Calculated properties

## SrMnCl₄ (space group I4₁/a), compare: mixture
RPBE against the same mixture results
energy in RPBE above the mixture of its competing phases: 4 meV per atom